Computed values

Calculations on the etch step (*O)2SiF2 + SF4(g) → (*O)SiF3 + *OSF3 (SF4 breaking the Si-O back bond; once the site has reacted with 1 HF) on amorphous SiO2 surface bearing 4.1 OH per square nanometer (at the Si atom initially bonded to two F (1.57, 1.58 Å) and two O (1.59, 1.61 Å), 1.61 Å bond cleaved, 1.45 nm² surface cell) with HSE06-D3(BJ)//r2SCAN+rVV10 with a ωB97M-V cluster correction (remark: not checked against measurements; one patch of a glass that a learned potential made; one site of one small amorphous model; the surface is metastable, as it has a lower form) yield an initial-state adsorption energy E_ad (negative for binding) of -0.57 eV and a relative energy of the product (separated reactants = 0) of -0.28 eV.

Calculations on the etch step H2O2(g) → H2O (near the surface, with no covalent bond to it) + O (on the site's own Si and its neighbour Si), with the surface's Si-Si parted (the first reaction of H2O2 near the Si-Si back bond of (*Si)(*SiH)2SiF) on Si(110) with a monolayer of H (one on each outermost Si atom) (supercell cross-section 1.25 nm²) with HSE06-D3(BJ)//r2SCAN+rVV10 with a ωB97M-V cluster correction (remark: not checked against measurements) yield an initial-state adsorption energy E_ad (negative for binding) of -0.27 eV and a relative energy of the product (separated reactants = 0) of -5.25 eV.